Simulation summary

Y4Sc3 [I4/mmm], (101) surface, 6.8 Å film by r2SCAN => workfunction 3.13 eV
AgCu2Zn3 [P4/mmm], (110) surface, 4.0 Å film by PBEsol => workfunction 4.39 eV